Crystal & Symmetry & Theory & Result & experiment \\
\hline
cubic CaCu₃Pt₄O₁₂ & Im3̄, No. 204 & r2SCAN & density 9.46 g cm⁻³; E_hull (compound itself excluded from the hull) 38 meV per atom & - \\
tetragonal Mg₄Ag₁₁Be & P4mm, No. 99 & r2SCAN & density 7.95 g cm⁻³; E_hull (compound itself excluded from the hull) 51 meV per atom; E_coh 2.71 eV atom⁻¹; N(EF) 0.25 per eV per atom & - \\
Mo3C2 & Pnma & r2SCAN & density 9.23 g cm⁻³; E_hull (compound itself excluded from the hull) 128 meV per atom; E_coh 6.44 eV atom⁻¹; N(EF) 0.45 per eV per atom & - \\
tetragonal LiNbN₂ & I4̄2d, No. 122 & r2SCAN & density 4.05 g cm⁻³; E_coh 5.44 eV atom⁻¹ & - \\
orthorhombic HgZn₄TeSe₄ & Imm2, No. 44 & r2SCAN+rVV10 & density 6.11 g cm⁻³; E_hull (compound itself excluded from the hull) 50 meV per atom; E_coh 2.72 eV atom⁻¹ & - \\
NiAs-type MgTe & P6₃/mmc, No. 194 & SCAN & density 4.83 g cm⁻³ & MgTe (β, wurtzite, P63mc): density 3.81 g/cm³ \\
tetragonal SrPd₂Bi₂ & P4/nmm, No. 129 & r2SCAN & density 9.32 g cm⁻³; E_hull (compound itself excluded from the hull) -15 meV per atom; E_coh 3.54 eV atom⁻¹; N(EF) 0.46 per eV per atom & - \\
triclinic MnSi₂O₆ & P1̄, No. 2 & r2SCAN+U+rVV10 & density 3.30 g cm⁻³; E_hull (compound itself excluded from the hull) 57 meV per atom & - \\
tetragonal Al₂V₃O₈ & P4₃2₁2, No. 96 & r2SCAN & density 4.12 g cm⁻³; E_hull (compound itself excluded from the hull) 72 meV per atom; E_coh 6.22 eV atom⁻¹ & - \\
tetragonal V₈CoAl & P4/mmm, No. 123 & r2SCAN & density 6.10 g cm⁻³; E_hull (compound itself excluded from the hull) 65 meV per atom; E_coh 4.68 eV atom⁻¹; N(EF) 0.77 per eV per atom & - \\
Ba4GeTe2 & Pbam & r2SCAN+rVV10 & density 4.73 g cm⁻³; E_hull (compound itself excluded from the hull) 57 meV per atom; E_coh 4.00 eV atom⁻¹ & - \\
hexagonal GeAs₂Te₄ & P6₃mc, No. 186 & rev-vdW-DF2 & density 6.17 g cm⁻³; E_hull (compound itself excluded from the hull) 32 meV per atom & GeAs2Te4 (trigonal, R-3m): density 6.26 g/cm³ (X-ray density) \\
triclinic CdIn₁₀SnTe₁₂Se₆ & P1, No. 1 & r2SCAN+rVV10 & density 5.54 g cm⁻³; E_hull (compound itself excluded from the hull) 40 meV per atom; E_coh 3.04 eV atom⁻¹ & - \\
orthorhombic Li₂SiTeS₂ & Cmc2₁, No. 36 & r2SCAN & density 2.84 g cm⁻³; E_hull (compound itself excluded from the hull) 22 meV per atom; E_coh 3.67 eV atom⁻¹ & - \\
hexagonal K₂Br & P6₃/mmc, No. 194 & r2SCAN & density 1.78 g cm⁻³; E_hull (compound itself excluded from the hull) 71 meV per atom; E_coh 2.26 eV atom⁻¹; N(EF) 0.27 per eV per atom & - \\
monoclinic Se₂S & C2, No. 5 & r2SCAN & density 3.67 g cm⁻³; E_hull (compound itself excluded from the hull) 36 meV per atom; E_coh 2.63 eV atom⁻¹ & - \\
cubic Lu₂Sc₂C₃ & I2₁3, No. 199 & r2SCAN+rVV10 & density 7.80 g cm⁻³; E_hull (compound itself excluded from the hull) 17 meV per atom; E_coh 6.41 eV atom⁻¹ & - \\
rhombohedral Mo₂₄Se₃₁ & R3, No. 146 & r2SCAN & density 6.36 g cm⁻³; E_hull (compound itself excluded from the hull) 66 meV per atom; E_coh 4.45 eV atom⁻¹; N(EF) 0.54 per eV per atom & - \\
SnMoO4F2 & P-1 & r2SCAN+rVV10 & density 5.03 g cm⁻³; E_hull (compound itself excluded from the hull) 28 meV per atom; E_coh 5.03 eV atom⁻¹ & - \\
monoclinic EuCu₈Cd₃Ge₄Te₄Se₁₂ & Pm, No. 6 & r2SCAN+rVV10 & density 5.87 g cm⁻³; E_hull (compound itself excluded from the hull) 42 meV per atom; E_coh 3.47 eV atom⁻¹ & - \\
Nb3V8S21 & P-3 & r2SCAN & density 3.69 g cm⁻³; E_hull (compound itself excluded from the hull) 37 meV per atom; E_coh 4.81 eV atom⁻¹ & - \\
orthorhombic LaY₂S₄ & Cmcm, No. 63 & r2SCAN & density 4.39 g cm⁻³; E_hull (compound itself excluded from the hull) 9 meV per atom; E_coh 5.87 eV atom⁻¹; N(EF) 0.24 per eV per atom & - \\
cubic CaSc₂O₄ & Fd3̄m, No. 227 & r2SCAN & density 3.46 g cm⁻³; E_hull (compound itself excluded from the hull) 25 meV per atom; E_coh 6.74 eV atom⁻¹ & CaSc2O4 (Pnma): density 3.89 g/cm³ \\
tetragonal Ca₂Ti₄O₇ & I4/mmm, No. 139 & r2SCAN & density 4.07 g cm⁻³; E_hull (compound itself excluded from the hull) 91 meV per atom; E_coh 6.32 eV atom⁻¹; N(EF) 0.29 per eV per atom & - \\